Simulation summary

bare W(110) surface, reaction MoCl5 → MoCl4* + Cl* at a full inhibitor layer of p-toluidine (bound by toluidine → C7H8N* + ½ H2; 2.0 per nm²), 1.48 nm² cell
functional: optB88-vdW//r2SCAN+rVV10
remark: not checked against measurements; the adsorbed precursor is ionized, so this holds only at about one per cell; the inhibitors move aside, over an unknown barrier
activation energy E$_{a}$ referenced to the adsorbed state: 3.07 eV

HfCp2Me2 adsorbed on bare θ-TaN(0001), ending in Ta, coverage 1.12 per nm², intact
functional: vdW-DF2
remark: partly dissociated, with a bond stretched by over 18%; the surface is metastable, as it has a lower form; at best metastable, as a reacted form is lower in r2SCAN+rVV10
minimum C-Ta distance between adsorbate C and surface Ta: 2.16 Å

clean surface of Al$_{2}$O$_{3}$ in the amorphous phase, surface Al atom (bonded to 5 O; 2.4 Å below the adsorbate-free surface's top heavy atom) beside reacted AlMe3 (split into C2H6Al (on Al and O) and CH3 (on Al)), coverage 0.90 per nm²
functional: r2SCAN ΔSCF on r2SCAN+rVV10 geometries
remark: its lab check passed, but had no case like this; one small patch, and a learned potential made the glass; its calibration, in a metal, may not carry over; other products may be lower
Al 2p3/2 BE (vs. E$_{vac}$ of the adsorbate-free surface, one-point calibration to experiment): 80.01 eV

bare Cu(111), reaction HfCp(NMe2)3 → C11H22HfN3* + H* (by C-H scission; HfCp(NMe2)3 = (cyclopentadienyl)tris(dimethylamido)hafnium) at a full inhibitor layer of methanethiol (bound by MeSH → CH3S* + ½ H2; 6.1 per nm²), less one molecule per cell,, 1.48 nm² cell, gas at 10 Pa
functional: transition-state theory on optB88-vdW//r2SCAN+rVV10
remark: not checked against measurements; an unconfirmed saddle; the inhibitors move aside, over an unknown barrier; with estimated vibrations
E$_{a}$(from adsorbed state, 250 °C) in the Arrhenius rate law: 0.89 eV
log10[k(250 °C)/s⁻¹] for the adsorbed precursor state reacting: 4.2
log10 of the reactive sticking coefficient at 250 °C: -5.7